Calculated properties

- NbBe5 in P6/mmm: r2SCAN net magnetic moment 0.0 μB/atom
- K₂NiMo₂O₈ in Cmce, No. 64: r2SCAN+U net magnetic moment 0.0 μB/atom
- CsClF₄ in Immm, No. 71: r2SCAN+rVV10 net magnetic moment 0.0 μB/atom
- NaTlTeCl₆ in P312, No. 149: r2SCAN+rVV10 net magnetic moment 0.0 μB/atom
- FeCl₃ in C2/m, No. 12: r2SCAN+rVV10 net magnetic moment 0.0 μB/atom
- Rb2Ag2SnSe4 in Ibam: r2SCAN+rVV10 net magnetic moment 0.0 μB/atom
- Y6NiI10 in P-1: PBE net magnetic moment 0.0 μB/atom
- Rb3I2 in R-3m: r2SCAN+rVV10 net magnetic moment 0.0 μB/atom
- Hg₃O₂(SO₄) in P1̄, No. 2: r2SCAN+rVV10 net magnetic moment 0.0 μB/atom
- Si₂SeS₃ in C2, No. 5: r2SCANh net magnetic moment 0.0 μB/atom
- C14 ZrOs₂: r2SCAN net magnetic moment 0.0 μB/atom
- LiOH in Ama2, No. 40: r2SCAN+D4 net magnetic moment 0.0 μB/atom
- Cs₂MnSnCl₆ in Fm3̄m, No. 225: r2SCAN+U net magnetic moment 0.0 μB/atom
- rock-salt NiH: PBEsol net magnetic moment 0.0 μB/atom
- Rh₃CuBe₂ in P4/mmm, No. 123: r2SCAN net magnetic moment 0.0 μB/atom
- TaNbBi₂ in P4mm, No. 99: PBE net magnetic moment 0.0 μB/atom